vdW-DF-cx predicts that monoclinic NbOBrCl (#5) has a magnetic moment of 0.0 μB per atom.
r²SCAN+rVV10 predicts that Ba2PbCeO6 (R-3) has a magnetic moment of 0.0 μB per atom.
r²SCAN gives cubic AlCoRh2 (#225) a magnetic moment of 0.8 μB per atom.
r²SCAN+rVV10 gives trigonal La3NaI4 (#164) a magnetic moment of 0.0 μB per atom.
HSE predicts that LiTl2InF6 (Fm-3m) has a magnetic moment of 0.0 μB per atom.
GGA-PBEsol gives orthorhombic MoMgK4N4 (#23) a magnetic moment of 0.0 μB per atom.
r²SCAN+U predicts that monoclinic Mo3KO9 (#12) has a magnetic moment of 0.0 μB per atom.
r²SCAN predicts that tetragonal SrSiP2 (#122) has a magnetic moment of 0.0 μB per atom.
GGA-PBEsol gives hexagonal ZnIr3Mg2 (#194) a magnetic moment of 0.0 μB per atom.
r²SCAN predicts that tetragonal GaIn3N4 (#121) has a magnetic moment of 0.0 μB per atom.
GGA-PBEsol gives tetragonal CaLi3C2 (#123) a magnetic moment of 0.0 μB per atom.
r²SCAN predicts that tetragonal GaLiO2 (#141) has a magnetic moment of 0.0 μB per atom.
r²SCAN+rVV10 predicts that orthorhombic NO2ClF6 (#65) has a magnetic moment of 0.0 μB per atom.
GGA-PBE gives rhombohedral In4MgSrP4 (#166) a magnetic moment of 0.0 μB per atom.
r²SCAN+rVV10 predicts that orthorhombic Cs2SiAs2 (#72) has a magnetic moment of 0.0 μB per atom.
optB86b-vdW gives half-Heusler RhScTe a magnetic moment of 0.0 μB per atom.
r²SCAN predicts that hexagonal Nb2BAs (#187) has a magnetic moment of 0.0 μB per atom.
r²SCAN predicts that orthorhombic PbGaSr2 (#38) has a magnetic moment of 0.0 μB per atom.
r²SCAN+rVV10 predicts that tetragonal AlNaGe (#129) has a magnetic moment of 0.0 μB per atom.
r²SCAN+rVV10 predicts that Ba2TiSiO6 (Cm) has a magnetic moment of 0.0 μB per atom.
GGA-PBEsol predicts that La4Pt2Au (I-42d) has a magnetic moment of 0.0 μB per atom.
r²SCAN+rVV10 predicts that monoclinic V2LiNaO6 (#15) has a magnetic moment of 0.0 μB per atom.
r²SCAN predicts that orthorhombic NiZr3 (#63) has a magnetic moment of 0.0 μB per atom.
r²SCAN gives orthorhombic ScGe2 (#63) a magnetic moment of 0.0 μB per atom.